Formula; Case; Method; Remark; Result
low-cristobalite SiO2(101) carrying 4.9 surface-bound OCH3 species per nm²; MoCl5 adsorbed, surface cell area 1.63 nm², p = 10 Pa; transition-state theory on optB88-vdW//r2SCAN+rVV10; not checked against measurements; base-10 logarithm of the equilibrium fractional coverage of the intact adsorbate at 250 °C, without reactions -6.0
bare Ru(0001); "bis(ethylcyclopentadienyl)ruthenium adsorbed on a full inhibitor layer of (tert-butyl)(dimethylamino)dimethylsilane (bound by SiMe2(tBu)(NMe2) → SiC8H20N* + ½ H2; 1.9 per nm²), 1.57 nm² cell, gas at 10 Pa"; transition-state theory on r2SCAN+rVV10; "not checked against measurements; with estimated vibrations"; base-10 logarithm of the equilibrium fractional coverage of the intact adsorbate at 250 °C, without reactions -6.9
hydroxylated monoclinic HfO2(-111), with 2.3 terminal OH and 2.3 bridging OH per nm²; "MoO2Cl2 adsorbed on a full inhibitor layer of butanethiol (bound by BuSH + OH* → C4H9S* + H2O; 3.8 per nm²), 1.31 nm² cell, gas at 10 Pa"; transition-state theory on optB88-vdW//r2SCAN+rVV10; "not checked against measurements; with estimated vibrations"; base-10 logarithm of the equilibrium fractional coverage of the intact adsorbate at 400 °C, without reactions -5.7
bare Cu(111); "RuO4 adsorbed on a full inhibitor layer of 1-octanethiol (bound by OctSH → C8H17S* + ½ H2; 6.1 per nm²), 1.48 nm² cell, gas at 10 Pa"; transition-state theory on rev-vdW-DF2//r2SCAN+rVV10; "not checked against measurements; with estimated vibrations"; base-10 logarithm of the equilibrium fractional coverage of the intact adsorbate at 250 °C, without reactions -5.9